{"formula": "LaCu4In", "sg": "#216", "case": "barium dopant on a lanthanum site, site fraction 1/4", "xc": "PBEsol", "energy of substitution [eV]": 1.51}
{"formula": "Al2S2ClBr", "sg": "Cm", "case": "Se substituting for S (site 2 of 2), 1 in 12", "xc": "rVV10", "energy of substitution [eV]": 0.64}
{"formula": "RbCdCrCl6", "sg": "#149", "case": "titanium dopant on a chromium site, site fraction 1/6", "xc": "r²SCAN+rVV10", "energy of substitution [eV]": -1.63}
{"formula": "Fe2Al3Si", "sg": "#227", "case": "arsenic dopant on an aluminum site, site fraction 1/12", "xc": "r2SCAN", "energy of substitution [eV]": 1.31}
{"formula": "LaRh6Sn4", "sg": "P-6m2", "case": "Sb substituting for Sn (9-fold site), 1 in 12", "xc": "HSE06", "energy of substitution [eV]": -0.55}
{"formula": "LaAlGe (lanthanum aluminum germanide)", "sg": "#194", "case": "zirconium dopant on a lanthanum site (site 1 of 2), site fraction 1/12", "xc": "r²SCAN+SOC", "energy of substitution [eV]": 1.74}
{"formula": "Rb2NbF6", "sg": "#164", "case": "chlorine dopant on a fluorine site, site fraction 1/18", "xc": "SevenNet-0 (machine-learned potential)", "energy of substitution [eV]": 1.97}
{"formula": "Sc4C2SbP", "sg": "#187", "case": "bismuth dopant on an antimony site, site fraction 1/4", "xc": "PBEsol", "energy of substitution [eV]": 0.27}
{"formula": "ordered In0.5Al0.5As0.25Sb0.75", "sg": "#8", "case": "germanium dopant on an arsenic site (next to 3 Al and 1 In), site fraction 1/6", "xc": "r2SCAN", "remark": "doubtful", "energy of substitution [eV]": 1.05}
{"formula": "ordered In0.25Ga0.75Te", "sg": "#186", "case": "zinc dopant on a gallium site (site 1 of 3), site fraction 1/18", "xc": "rVV10", "energy of substitution [eV]": 0.18}
{"formula": "Cu3Au-type NbIr3", "case": "titanium dopant on an iridium site, site fraction 1/24", "xc": "r2SCAN", "energy of substitution [eV]": 0.12}
{"formula": "Pt3In", "sg": "C2/m", "case": "Pb substituting for In, 1 in 8", "xc": "SCAN+rVV10", "remark": "doubtful: it includes the strain energy of another functional's geometry", "energy of substitution [eV]": 1.83}